DFT results

At the HSE06 hybrid DFT level, the Sc-Pd-Zn compound Sc5PdZn4 (P4/mmm, No. 123) shows a theoretical band gap of 0.00 eV.
According to MACE-MPA-0 (machine-learned potential), ZrWNbC3 (P3m1) has a volume of 11.5 Å³ per atom.
At the r2SCAN meta-GGA level, ordered SnS0.4Se0.2Te0.4 (R-3m, No. 166) (at 8 GPa) shows a change in volume of -11.51 %.
At the MACE-MPA-0 (machine-learned potential) level, calcium copper germanide (Ca2CuGe2) (C2/m, No. 12) shows a volume of 21.8 Å³ per atom.